triclinic AgCu3In4Te8 (P1, #1), electron transport by HSE06 with spin–orbit coupling => largest ratio of power factor to scattering time at 600 K 15 ×10¹⁰ W/(m K² s), largest ratio of power factor to scattering time at 900 K 29 ×10¹⁰ W/(m K² s)
orthorhombic Nb5Ru6Au (Immm, #71), 197Au Mössbauer effect by r2SCAN => nuclear quadrupole splitting of Au -0.74 mm/s, electric field gradient Vzz at Au -6.20 ×10²¹ V/m², electric field gradient asymmetry η at the gold nucleus 0.89
orthorhombic IrAu2Zn8 (Immm, #71) by r2SCAN => electric field gradient Vzz at Ir -6.64 ×10²¹ V/m², electric field gradient asymmetry η at the iridium nucleus 0.52, Ir quadrupolar coupling constant CQ (absolute value) 131 MHz, highest ν_NQR(Ir) 68.5 MHz, electric field gradient Vzz at Au 11.8 ×10²¹ V/m², electric field gradient asymmetry η at the gold nucleus 0.40
rhombohedral In6MoO12 (R-3, #148), Mn_In defect, under the most favorable growth conditions for the defect by r²SCAN with HSE06 band edges => formation energy (EF = Eg/2) 0.02 eV
orthorhombic Ni4PdPt5 (Pmmm, #47) by r²SCAN with spin–orbit coupling => μ_orb of Pd (spins ∥ b) 0.009 μB, orbital moment of Pd for a-axis magnetisation -0.018 μB
brannerite-type CdV2O6, Cl_O defect, Wyckoff 4i, x = 0.33, y = 0, z = 0.87, growth conditions giving the defect its lowest formation energy by r²SCAN with HSE06 band edges (remark: further charges may be stable) => formation energy (EF = Eg/2) 0.29 eV
Mn4Co11Ge5 (R-3m) by r²SCAN with spin–orbit coupling => magnetocrystalline anisotropy energy per unit volume -0.19 MJ/m³, magnetocrystalline anisotropy energy -0.018 meV per magnetic atom
orthorhombic FeCr2IrO8 (Cmmm, #65) by r²SCAN+U => electric field gradient asymmetry η at the iron nucleus 0.11
trigonal Zr2CuAuGa2 (P3m1, #156), 197Au Mössbauer effect by r2SCAN => nuclear quadrupole splitting of Au 0.40 mm/s, electric field gradient Vzz at Au 3.78 ×10²¹ V/m², electric field gradient asymmetry η at the gold nucleus 0.00
a-Si3N4, C_i defect, mean value for the sites sampled by r2SCAN (remark: the same calculation in HSE06 failed its lab check in oxides; a learned potential made the glass) => (+2/+1) defect level above the top of the valence band 0.42 eV, (+1/0) defect level above the top of the valence band 0.73 eV, (0/−1) defect level above the top of the valence band 1.99 eV, (−1/−2) defect level above the top of the valence band 1.81 eV, (+2/0) defect level above the top of the valence band 0.58 eV, (+1/−1) defect level above the top of the valence band 1.36 eV
Sr2MnGaO5 (Ima2) by r²SCAN with spin–orbit coupling => μ_orb of Mn (spins ∥ b) -0.002 μB
BaAg2SnS4 (I222), on the r2SCAN structure by G0W0 from r²SCAN => calculated Eg 1.74 eV; vs measured: band gap 1.88 eV (orthorhombic, single crystal)